Simulation summary

| compound | symmetry | functional | remark | result |
|---|---|---|---|---|
| NiAs-type scandium monotelluride | P6_3/mmc | r²SCAN+rVV10 | - | elongation of the Wulff shape 1.15; ECS flatness 1; dominant facet family's share of the equilibrium crystal shape (ECS) area 44 %; area-averaged γ of the equilibrium crystal shape (ECS) 0.86 J/m^2; ΔEf (5 nm particle) -1.188 eV atom⁻¹; Wulff shape sphericity Ψ 0.94 |
| orthorhombic EuMgPd | Pnma | r²SCAN+rVV10 | - | elongation of the Wulff shape 1.03; ECS flatness 1.02; dominant facet family's share of the equilibrium crystal shape (ECS) area 22 %; area-averaged γ of the equilibrium crystal shape (ECS) 0.989 J/m^2; ΔEf (5 nm particle) -0.409 eV atom⁻¹; Wulff shape sphericity Ψ 0.96 |
| orthorhombic strontium indate | Pnma | r2SCAN | - | elongation of the Wulff shape 1.06; ECS flatness 1.05; dominant facet family's share of the equilibrium crystal shape (ECS) area 37 %; area-averaged γ of the equilibrium crystal shape (ECS) 1.283 J/m^2; ΔEf (5 nm particle) -2.107 eV atom⁻¹; Wulff shape sphericity Ψ 0.95 |
| rhombohedral Ni2ScSn2Ti | R3m | r²SCAN+rVV10 | - | elongation of the Wulff shape 1; ECS flatness 1.06; dominant facet family's share of the equilibrium crystal shape (ECS) area 23 %; area-averaged γ of the equilibrium crystal shape (ECS) 1.85 J/m^2; ΔEf (5 nm particle) -0.365 eV atom⁻¹; Wulff shape sphericity Ψ 0.96 |
| monoclinic Cu2GeSTe3Zn | Cm | r²SCAN+rVV10 | - | elongation of the Wulff shape 1.04; ECS flatness 1.056; dominant facet family's share of the equilibrium crystal shape (ECS) area 18 %; area-averaged γ of the equilibrium crystal shape (ECS) 0.53 J/m^2; ΔEf (5 nm particle) -0.166 eV atom⁻¹; Wulff shape sphericity Ψ 0.96 |
| monoclinic CdIn3Sr2 | Cm | r²SCAN+rVV10 | - | elongation of the Wulff shape 1.15; ECS flatness 1.092; area-averaged γ of the equilibrium crystal shape (ECS) 0.78 J/m^2; ΔEf (5 nm particle) -0.386 eV atom⁻¹; Wulff shape sphericity Ψ 0.92 |
| tetragonal Cu2Ga2La | P4/nmm | r²SCAN+rVV10 | - | elongation of the Wulff shape 1; ECS flatness 1.01; dominant facet family's share of the equilibrium crystal shape (ECS) area 35 %; area-averaged γ of the equilibrium crystal shape (ECS) 1.393 J/m^2; ΔEf (5 nm particle) -0.283 eV atom⁻¹; Wulff shape sphericity Ψ 0.96 |
| LiBaMg11 | C2/m | r²SCAN+rVV10 | - | elongation of the Wulff shape 1.02; ECS flatness 1.087; dominant facet family's share of the equilibrium crystal shape (ECS) area 15 %; area-averaged γ of the equilibrium crystal shape (ECS) 0.79 J/m^2; ΔEf (5 nm particle) 0.108 eV atom⁻¹; Wulff shape sphericity Ψ 0.97 |
| tetragonal C5NbZr4 | I4/mmm | r2SCAN | - | elongation of the Wulff shape 1.06; ECS flatness 1; dominant facet family's share of the equilibrium crystal shape (ECS) area 68 %; area-averaged γ of the equilibrium crystal shape (ECS) 1.60 J/m^2; ΔEf (5 nm particle) -0.740 eV atom⁻¹; Wulff shape sphericity Ψ 0.81 |
| orthorhombic C2MoY | Pnma | r²SCAN+rVV10 | with most of the surface rearranged | elongation of the Wulff shape 1.02; ECS flatness 1.03; dominant facet family's share of the equilibrium crystal shape (ECS) area 55 %; area-averaged γ of the equilibrium crystal shape (ECS) 2.004 J/m^2; ΔEf (5 nm particle) -0.178 eV atom⁻¹; Wulff shape sphericity Ψ 0.93 |
| monoclinic H6NaNi3 | C2/m | r2SCAN | - | elongation of the Wulff shape 1.01; ECS flatness 1.34; dominant facet family's share of the equilibrium crystal shape (ECS) area 30 %; area-averaged γ of the equilibrium crystal shape (ECS) 0.60 J/m^2; ΔEf (5 nm particle) -0.080 eV atom⁻¹; Wulff shape sphericity Ψ 0.91 |
| Ti3P-type Nb3Si | - | r2SCAN | - | elongation of the Wulff shape 1.06; ECS flatness 1; dominant facet family's share of the equilibrium crystal shape (ECS) area 30 %; area-averaged γ of the equilibrium crystal shape (ECS) 2.43 J/m^2; ΔEf (5 nm particle) -0.159 eV atom⁻¹; Wulff shape sphericity Ψ 0.96 |
| tetragonal Al3BeIr4 | P4/mmm | r2SCAN | - | elongation of the Wulff shape 1.02; ECS flatness 1; area-averaged γ of the equilibrium crystal shape (ECS) 2.468 J/m^2; ΔEf (5 nm particle) -0.707 eV atom⁻¹; Wulff shape sphericity Ψ 0.92 |
| tetragonal NbSbSc | I4/mmm | r²SCAN+rVV10 | - | elongation of the Wulff shape 1; ECS flatness 1.45; dominant facet family's share of the equilibrium crystal shape (ECS) area 33 %; area-averaged γ of the equilibrium crystal shape (ECS) 1.41 J/m^2; ΔEf (5 nm particle) -0.482 eV atom⁻¹; Wulff shape sphericity Ψ 0.90 |
| B11 TiAu | P4/nmm | r2SCAN | - | elongation of the Wulff shape 1; ECS flatness 1.02; dominant facet family's share of the equilibrium crystal shape (ECS) area 26 %; area-averaged γ of the equilibrium crystal shape (ECS) 1.74 J/m^2; ΔEf (5 nm particle) -0.238 eV atom⁻¹; Wulff shape sphericity Ψ 0.94 |
| CuAu-I Ga0.5Al0.5As | - | r²SCAN+rVV10 | - | elongation of the Wulff shape 1; ECS flatness 1.01; dominant facet family's share of the equilibrium crystal shape (ECS) area 62 %; area-averaged γ of the equilibrium crystal shape (ECS) 0.932 J/m^2; ΔEf (5 nm particle) -0.348 eV atom⁻¹; Wulff shape sphericity Ψ 0.92 |
| tetragonal NZr2 | P4_2/mnm | r2SCAN | - | elongation of the Wulff shape 1.05; ECS flatness 1; dominant facet family's share of the equilibrium crystal shape (ECS) area 43 %; area-averaged γ of the equilibrium crystal shape (ECS) 2.07 J/m^2; ΔEf (5 nm particle) -1.118 eV atom⁻¹; Wulff shape sphericity Ψ 0.95 |
| tetragonal GaGe2Sb | I-42d | r²SCAN+rVV10 | - | elongation of the Wulff shape 1; ECS flatness 1.06; area-averaged γ of the equilibrium crystal shape (ECS) 0.839 J/m^2; ΔEf (5 nm particle) 0.179 eV atom⁻¹; Wulff shape sphericity Ψ 0.94 |
| hexagonal Gd2RhSi3 | P6/mmm | r2SCAN | - | elongation of the Wulff shape 1; ECS flatness 1.11; area-averaged γ of the equilibrium crystal shape (ECS) 1.36 J/m^2; ΔEf (5 nm particle) -0.741 eV atom⁻¹; Wulff shape sphericity Ψ 0.92 |
| hexagonal tantalum monosulfide | P-6m2 | r2SCAN | with most of the surface rearranged | elongation of the Wulff shape 1; ECS flatness 1.08; dominant facet family's share of the equilibrium crystal shape (ECS) area 72 %; area-averaged γ of the equilibrium crystal shape (ECS) 0.681 J/m^2; ΔEf (5 nm particle) -0.716 eV atom⁻¹; Wulff shape sphericity Ψ 0.93 |
| tetragonal AgInTe4Zn2 | I-42m | r²SCAN+rVV10 | - | elongation of the Wulff shape 1; ECS flatness 1.01; dominant facet family's share of the equilibrium crystal shape (ECS) area 58 %; area-averaged γ of the equilibrium crystal shape (ECS) 0.42 J/m^2; ΔEf (5 nm particle) -0.315 eV atom⁻¹; Wulff shape sphericity Ψ 0.92 |
| orthorhombic CsHg2Pb4 | Cmmm | r²SCAN+rVV10 | - | elongation of the Wulff shape 1.02; ECS flatness 1.022; dominant facet family's share of the equilibrium crystal shape (ECS) area 27 %; area-averaged γ of the equilibrium crystal shape (ECS) 0.40 J/m^2; ΔEf (5 nm particle) -0.028 eV atom⁻¹; Wulff shape sphericity Ψ 0.97 |
| cubic MoOsV2 | Fm-3m | r2SCAN | - | elongation of the Wulff shape 1; ECS flatness 1; dominant facet family's share of the equilibrium crystal shape (ECS) area 43 %; area-averaged γ of the equilibrium crystal shape (ECS) 3.364 J/m^2; ΔEf (5 nm particle) -0.010 eV atom⁻¹; Wulff shape sphericity Ψ 0.97 |
| Mn2As | P4/nmm | r2SCAN | - | elongation of the Wulff shape 1; ECS flatness 1.155; area-averaged γ of the equilibrium crystal shape (ECS) 0.86 J/m^2; ΔEf (5 nm particle) -0.251 eV atom⁻¹ |